ordered Ge₀.₂Si₀.₈C (Cm, monoclinic) / PET-OMat-S (machine-learned potential) / shear modulus (Hill average): 119.4 GPa / Young's modulus (Hill average): 291.7 GPa / Poisson's ratio (Hill average): 0.222 / Vickers hardness (empirical estimate): 18.02 GPa / longitudinal speed of sound in a polycrystal: 9.539 km/s / transverse speed of sound in a polycrystal: 5.704 km/s